[rev-vdW-DF2//r²SCAN+rVV10] amorphous SiO2 film surface with an areal OH density of 4.1/nm², reaction O-H* + HfCp2Me2 → O-Hf(C5H5)2Me* + CH4 (HfCp2Me2 = bis(cyclopentadienyl)dimethylhafnium), in-plane cell area 1.45 nm² (remark: not checked against measurements; one patch of a glass that a learned potential made; the slab has a lower form): reaction energy before product desorption, relative to the separated reactants = -2.57 eV, ΔE_rxn (separated reactants → separated products) = -2.42 eV, desorption energy E_des of the gas-phase product = 0.15 eV
[rev-vdW-DF2] loss of one Cl atom from adsorbed BCl2 to the Rh(211) surface, leaving BCl* and Cl* (remark: not checked against measurements): reaction energy with each species adsorbed separately = -1.23 eV
[RPBE//rev-vdW-DF2] surface reaction Si3H8_ads → SiH3SiH2_ads + SiH3_ads on C54 TiSi2(111), Si termination (remark: not checked against measurements): reaction energy with each species adsorbed separately = -0.48 eV
[r²SCAN+rVV10] (2×1)-reconstructed Si(100) carrying one Cl on every dimer atom, etch step (*Si)2SiCl2 → the surface without it + SiCl2(g) (SiCl2 leaving; once the site has reacted with 1 HCl), 1.18 nm² slab cell (remark: not checked against measurements; includes the strain of a crowded layer): ΔE_rxn (to adsorbed products) = 2.28 eV
[r²SCAN+rVV10//rev-vdW-DF2] MoCl2* + H* -> MoCl* + HCl* step on the Si-terminated tetragonal MoSi2(112) slab (remark: this method puts whole depositions too far uphill): reaction energy with each species adsorbed separately = 1.81 eV
[HSE06-D3(BJ)//r²SCAN+rVV10] (3 NH2 + 1 NH3) per 4 top Al atoms on AlN(0001), reaction N-H* + Ru(EtCp)(NC4H4) → N-Ru(EtCp)* + pyrrole (Ru(EtCp)(NC4H4) = (ethylcyclopentadienyl)(pyrrolyl)ruthenium), in-plane cell area 1.00 nm² (remark: not checked against measurements; the polar slab has an unscreened field): ΔE_rxn (separated reactants → separated products, surface annealed) = 0.89 eV
[optB88-vdW//rev-vdW-DF2] loss of hydrogen to the surface, cyclo[CCH2CHCHCHCHCHCH]* → cyclo[CCHCHCHCHCHCHCH]* + H*, on Al-terminated θ-CuAl2(001) (remark: not checked against measurements): reaction energy with each species adsorbed separately = 0.31 eV
[rev-vdW-DF2] Pt(CH3)* dissociation to Pt(CH2)* + H* on Si-terminated PtSi(011) (cell axes ordered b < a < c) (remark: this method puts whole depositions too far uphill): reaction energy with each species adsorbed separately = 0.05 eV
[rev-vdW-DF2] reaction Ti(CH3CH(CH3)O)2* → Ti(CH3CH(CH3)O)* + CH3CH(CH3)O* on Al-terminated γ-TiAl(110) (remark: this method puts whole depositions too far uphill): reaction energy with each species adsorbed separately = 0.79 eV
[optB88-vdW//r²SCAN+rVV10] bare molybdenum(110), reaction HfCp(OMe)3 → C8H13HfO3* + H* (by C-H scission; HfCp(OMe)3 = (cyclopentadienyl)trimethoxohafnium), in-plane cell area 1.12 nm² (remark: not checked against measurements): reaction energy before product desorption, relative to the separated reactants = -3.11 eV
[HSE06-D3(BJ)//r²SCAN+rVV10] amorphous HfO2 film surface with an areal OH density of 6.7/nm², reaction [CH3O3S]* + HfCp(NMe2)3 → NMe2* + [CH3O3S]Hf(C5H5)(NMe2)2* (HfCp(NMe2)3 = (cyclopentadienyl)tris(dimethylamido)hafnium) at a full inhibitor layer of methanesulfonic acid (bound by MeSO3H + OH* → CH3SO3* + H2O; 4.2 per nm²), in-plane cell area 1.19 nm² (remark: not checked against measurements; in the adsorbed product the ligand only bridges to the surface; one patch of a glass that a learned potential made; other bonds change too): reaction energy before product desorption, relative to the separated reactants = -0.39 eV
[rev-vdW-DF2//r²SCAN+rVV10] amorphous Ta2O5 film surface with an areal OH density of 4.7/nm², reaction O-H* + HfCpCl3 → O-HfCl3* + CpH (HfCpCl3 = trichloro(cyclopentadienyl)hafnium), in-plane cell area 1.27 nm² (remark: not checked against measurements; one patch of a glass that a learned potential made; other bonds change too; the slab has a lower form): reaction energy before product desorption, relative to the separated reactants = -0.97 eV, ΔE_rxn (separated reactants → separated products) = -0.55 eV, desorption energy E_des of the gas-phase product = 0.42 eV
[optB88-vdW//rev-vdW-DF2] reaction Hf(N(CH3)2)2(NH)* → Hf(N(CH3)2)(NH)* + N(CH3)2* on Hf/N-terminated HfN(100) (remark: this method puts whole depositions too far uphill; the program warned about an electronic state): reaction energy with each species adsorbed separately = 0.46 eV
[rev-vdW-DF2//r²SCAN+rVV10] W(110) whose terrace holds 3.5 Cl atoms per nm², etch step *WO2 + *Cl → WO2Cl(g) (the W is an adatom, and takes Cl from the terrace), 1.13 nm² slab cell (remark: not checked against measurements): ΔE_rxn (to adsorbed products) = 0.48 eV
[RPBE//rev-vdW-DF2] reaction N(CH3)2* + NH3* → HN(CH3)2* + NH2* on the N/Ti-terminated TiN(100) surface (remark: not checked against measurements): reaction energy with each species adsorbed separately = 0.12 eV
[rev-vdW-DF2] transfer of one iodine atom from SiI3N(C(CH3)(NCH3))(CH3)* to the Si-terminated (011) face of RhSi (MnP structure, b < a < c) to leave SiI2N(C(CH3)(NCH3))(CH3)* (remark: not checked against measurements; a lower, chelated state may have been missed): reaction energy with each species adsorbed separately = -2.04 eV
[ωB97M-V//r²SCAN+rVV10 with a CCSD(T) cluster correction] otherwise H-covered 4H-SiC(0001), reaction C2H5* → H* + C2H4(g) (β-hydride elimination; the group's β H atom goes to the Si atom that bore the alkyl) at two neighbouring top atoms (Si-C2H5 and Si-H), 0.98 nm² cell (remark: not checked against measurements): reaction energy with products at infinite separation = 1.40 eV, reaction energy with products still adsorbed = 1.23 eV, desorption energy E_des (gaseous product) = 0.17 eV
[optB88-vdW//rev-vdW-DF2] cyclo[C(C(CH3)2)CHCHC(CH3)CHCH]* → cyclo[C(C(CH2)(CH3))CHCHC(CH3)CHCH]* + H* on Ru(10-11) (remark: not checked against measurements): reaction energy with each species adsorbed separately = -0.52 eV
[rev-vdW-DF2] fragmentation of surface-bound Al(N(CH3)2)(Cp) into the adsorbates Al(Cp) and N(CH3)2 on RhAl(110) terminated by aluminum and rhodium (remark: this method puts whole depositions too far uphill): reaction energy with each species adsorbed separately = -0.04 eV
[optB88-vdW//rev-vdW-DF2] cyclo[C(C)CCHCHCH]* ⟶ CHCHCHC(C)C* on NiSi(111) with mixed Ni/Si termination (remark: not checked against measurements; the surface itself rearranges): reaction energy with each species adsorbed separately = 1.00 eV
[HSE06-D3(BJ)//r²SCAN+rVV10] OH-terminated a-WO3 (4.1 OH/nm²) as a model for tungsten native oxide, reaction Ru(dmbd)(CO)3 → Ru(dmbd)(CO)2* + CO (Ru(dmbd)(CO)3 = tricarbonyl(2,3-dimethylbutadiene)ruthenium), in-plane cell area 1.46 nm² (remark: not checked against measurements; one patch of a glass that a learned potential made): reaction energy before product desorption, relative to the separated reactants = 0.68 eV, ΔE_rxn (separated reactants → separated products) = 0.82 eV, desorption energy E_des of the gas-phase product = 0.14 eV
[r²SCAN on r²SCAN+rVV10 geometries] As2Se3 glass, reaction As-Se + H2O → As-OH + H-Se of one molecule with one As-Se bond, site selected as typical, As–Se distance 2.5 Å, first shell of 3 Se for the attacked As and 2 As for the leaving Se, As–Se–As = 88° (remark: the same calculation in r2SCAN+rVV10 missed its lab check on reaction energies; a learned potential made the glass; the attacked bond doesn't fully break): overall reaction energy from the free gas molecule and guest-free glass to the product (negative if downhill) = 0.97 eV
[rev-vdW-DF2] the reaction cyclo[C(CH2CH3)(SiI2)CHCHCHCH]* → cyclo[C(CH2CH3)(SiI)CHCHCHCH]* + I* on Ni-terminated δ-Ni2Si(100) (axes b < a < c) (remark: not checked against measurements): reaction energy with each species adsorbed separately = -0.63 eV
[RPBE//rev-vdW-DF2] surface reaction CH3N(CH3)CH2C(CH3)(O)O* + O* ⟶ CH3N(CH3)CHC(CH3)(O)O* + OH* on the Cu(111) slab (remark: not checked against measurements): reaction energy with each species adsorbed separately = 0.00 eV